compound; space group; case; functional; remark; result; measured
TiMoSeTe3; P3m1; -; r2SCAN+rVV10; without LO-TO splitting; maximum zone-center phonon frequency (no LO-TO splitting) 300 cm^-1; -
Ca2Ir2ZnSi; P4mm; -; PBEsol; -; E_form -0.59 eV per atom; -
InAsS3; Cmc21; -; HSE06+D3(BJ); -; computed band gap 1.39 eV; -
LiLuSeTe; P3m1; -; r2SCAN+rVV10; -; harmonic average of the effective mass of holes over crystal directions 0.349 m0; -
B2 AuMg; -; -; SOGGA; -; "average DOS within approximately ±0.2 eV of the Fermi level 0.280 states/eV per atom; average electron speed at the Fermi level 13.38 10⁵ m/s"; -
InGaS2; R3m; -3% biaxial strain in the (0001) plane; r2SCAN+D3(BJ); -; "a 3.601 Å; unit-cell edge length c 24.39 Å; density ρ 4.523 g cm⁻³; mean NN distance 2.399 Å; shortest Ga–neighbor distance in the first coordination shell 2.332 Å; longest Ga bond length in the first coordination shell 2.612 Å"; -
ScCu3Ga2O6; P-3m1; -; PBEsol; -; average volume per atom 11.5 Å3/atom; -
Ni6In5Sn; R32; -; PBEsol; -; bulk modulus B0 112 GPa; -
CaAu3Si; I4mm; -; r2SCAN+SOC; -; E_form -0.56 eV per atom; -
BaZnGa2Al; I-4m2; +2% uniaxial strain along [001], other dimensions held; LDA; -; "average DOS within approximately ±0.2 eV of the Fermi level 0.309 states/eV per atom; ΔE vs. the undeformed cell 2.588 meV/atom; tension-positive uniaxial stress 1.936 GPa"; -
VMn2Al; Fm-3m; -; r2SCAN; doubtful; "average DOS within approximately ±0.2 eV of the Fermi level 0.404 states/eV per atom; average electron speed at the Fermi level 4.438 10⁵ m/s; spin polarisation near the Fermi level 16.59 %; largest local spin magnetic moment μ_spin 3.346 Bohr magnetons"; ordered moment = 1.5 μB (L21, for Mn, 298 K, neutron powder diffraction)
Sr4MgS5; I4/mmm; -; HSE06; -; computed lowest direct bandgap 3.267 eV; -
Ti3InSi2; P4/mmm; -; vdW-DF3-opt1; -; average DOS within approximately ±0.2 eV of the Fermi level 0.658 states/eV per atom; -
RbBa2TaO5; Immm; -; r2SCAN; doubtful; harmonic average of the effective mass of holes over crystal directions 3.416 m0; -
CsCaIrH6; F-43m; -; PBEsol; -; "frequency of the lowest Γ-point optical mode (negative values denote imaginary frequencies) 39.67 cm^-1; average high-frequency dielectric constant 3.916; zero-frequency electronic refractive index (directional average) 1.979; extraordinary minus ordinary refractive index 0.000"; -
ordered Li2S0.5Se0.5; P4/mmm; -; PBEsol; -; CBM effective mass 0.37 m0; -